RuAl [Pm-3m], Ir on Al's site
functional: DFT-r2SCAN
remark: not checked against measurements; it's magnetic in only some functionals
formation energy relative to that of Ir's most stable site (extreme Ru-rich limit, where a native defect costs no energy): 1.03 eV
formation energy relative to that of Ir's most stable site (extreme Al-rich limit, where a native defect costs no energy): 2.93 eV
formation energy relative to that of Ir's most stable site (chemical potentials midway between their two extremes): 1.98 eV

cubic cobalt monosilicide [P213, cubic], iridium incorporated on the cobalt sublattice
functional: DFT-r2SCAN
remark: not checked against measurements
formation energy relative to that of Ir's most stable site (extreme Co-rich limit, where a native defect costs no energy): 0.00 eV
formation energy relative to that of Ir's most stable site (extreme Si-rich limit, where a native defect costs no energy): 0.00 eV
formation energy relative to that of Ir's most stable site (chemical potentials midway between their two extremes): 0.00 eV

orthorhombic titanium disilicide [Fddd, orthorhombic], iridium incorporated on the titanium sublattice, axes labelled so that c > b > a
functional: DFT-PBEsol
remark: not checked against measurements
formation energy relative to that of Ir's most stable site (extreme Ti-rich limit, where a native defect costs no energy): 0.59 eV
formation energy relative to that of Ir's most stable site (extreme Si-rich limit, where a native defect costs no energy): 0.00 eV
formation energy relative to that of Ir's most stable site (chemical potentials midway between their two extremes): 0.00 eV

tetragonal molybdenum disilicide [I4/mmm, tetragonal], iridium incorporated on the molybdenum sublattice
functional: RPBE
remark: not checked against measurements
formation energy relative to that of Ir's most stable site (extreme Mo-rich limit, where a native defect costs no energy): 1.74 eV
formation energy relative to that of Ir's most stable site (extreme Si-rich limit, where a native defect costs no energy): 0.00 eV
formation energy relative to that of Ir's most stable site (chemical potentials midway between their two extremes): 0.00 eV

cubic cobalt disilicide [Fm-3m, cubic], iridium incorporated on the silicon sublattice
functional: RPBE
remark: not checked against measurements
formation energy relative to that of Ir's most stable site (extreme Co-rich limit, where a native defect costs no energy): 1.03 eV
formation energy relative to that of Ir's most stable site (extreme Si-rich limit, where a native defect costs no energy): 2.39 eV
formation energy relative to that of Ir's most stable site (chemical potentials midway between their two extremes): 1.71 eV